Calculated properties

DFT-r2SCAN run on tetragonal V2Ir9Zn (P4/mmm), point defect Cr_V, 1/8 substitution finished: near-Fermi-level density of states (DOS, window half-width ≈ 0.4 eV) = 0.740 states/eV per atom
PBEsol+DMFT run on Hf2MnB2 (P4/mbm) finished: largest lasting magnetic moment of any d shell in the paramagnetic regime = 0.283 μB, largest instantaneous d-shell magnetic moment = 1.853 μB, quasiparticle mass enhancement factor m*/mb = 1.263
r2SCAN+D3(BJ)-ATM run on Mg2Ga (P63/mmc), In substituting for Mg, 1 in 36 (remark: doubtful) finished: energy of substitution = -0.20 eV
rev-vdW-DF2 run on MnC2N2S2 (P-1), neutral S vacancy, 28-atom cell finished: net spin magnetic moment per cell = 0.000 μB, largest single-site spin moment (m_max) = 4.255 μB
DFT-PBEsol run on monoclinic Li2NbO3 (C2/m) finished: mean atomic volume = 9.4 Å³/atom
WC run on tetragonal WGe2 (I4/mmm) finished: near-Fermi-level density of states (DOS, window half-width ≈ 0.4 eV) = 0.270 states/eV per atom
HSEsol run on cubic HfZrMnFe (F-43m), neutral point defect Zr_Mn, 32-atom supercell finished: near-Fermi-level density of states (DOS, window half-width ≈ 0.4 eV) = 0.401 states/eV per atom, spin polarisation near the Fermi level = 11.47 %, net spin magnetic moment per cell = 3.008 μB, largest single-site spin moment (m_max) = 0.966 μB
DFT-HSE06 run on stannite Cu2CdGeTe4, point defect Mn_Cd, 1/5 substitution finished: energy of substitution = -0.22 eV
rVV10 run on monoclinic NbWS3Se (P21/m), two-dimensional structure, 1 ML (remark: doubtful) finished: work function φ = 5.98 eV
DFT-HSE06 run on Sc2S3 (C2/c), (010) surface, 10.8 Å film finished: average nearest-neighbor distance ⟨dNN⟩ = 2.469 Å, film thickness measured between the outermost atomic centers = 9.132 Å, separation of the closest pair of atoms = 2.399 Å
N12-SX run on monoclinic Mg2C3(100) (C2/m), slab thickness = 14.0 Å finished: calculated energy band gap = 1.64 eV
rVV10 run on orthorhombic TaNb2MoS8 (Pmm2) finished: near-Fermi-level density of states (DOS, window half-width ≈ 0.4 eV) = 0.608 states/eV per atom
DFT-r2SCAN run on tetragonal LaRuGe3 (I4mm) finished: near-Fermi-level density of states (DOS, window half-width ≈ 0.2 eV) = 0.376 states/eV per atom
PET-OMat-S+D3(BJ) (machine-learned potential) run on Cd3Zn2Se2Te3 (Cm), Hg substituting for Cd (next to 4 Se), 1 in 9 finished: energy of substitution = 0.81 eV
r2SCAN+rVV10 run on monoclinic SrScCuTe3(010) (P21/m), slab thickness = 4.2 Å finished: calculated lowest direct bandgap = 2.048 eV
DFT-HSE06 run on In4P2AsSb (P3m1), (11-20) surface, 10.7 Å film finished: ionization potential (IP) = 5.16 eV
mBEEF run on Ta4Au, (001) film, about 11 Å thick ({110} on the underlying cubic axes) finished: near-Fermi-level density of states (DOS, window half-width ≈ 0.2 eV) = 0.839 states/eV per atom
DFT-r2SCAN run on hexagonal BaNi2Al9 (P6/mmm), point defect Cu_Ni, 1/4 substitution finished: near-Fermi-level density of states (DOS, window half-width ≈ 0.4 eV) = 0.349 states/eV per atom
DFT-r2SCAN run on orthorhombic Fe6B2Si (Immm), point defect Co_Fe (10-fold site), 1/24 substitution finished: energy of substitution = -0.06 eV
DFT-PBEsol run on ZnGa4Al5 (P-1), Si substituting for Ga (site 2 of 2), 1 in 20 finished: lattice constant a = 2.895 Å, lattice parameter b = 2.878 Å, lattice parameter c = 19.63 Å, average distance from the dopant site to its 12 nearest neighbors = 2.839 Å, relative change in volume per atom = -0.373 %
DFT-HSE06 run on orthorhombic KAu3Sn3(100) (Pmmn), slab thickness = 7.0 Å finished: work function φ = 3.61 eV
DFT-HSE06 run on anti-PbCl2-type Cs2S(010), slab thickness = 13.2 Å finished: γ_surf = 0.18 J/m²
DFT-r2SCAN run on hexagonal Ti2VC(11-20) (P63/mmc), slab thickness = 4.4 Å finished: calculated energy band gap = 0.00 eV
TM run on CoNiCuAl (F-43m), Sn substituting for Al, 1 in 8 (remark: doubtful: it includes the strain energy of another functional's geometry) finished: energy of substitution = 0.67 eV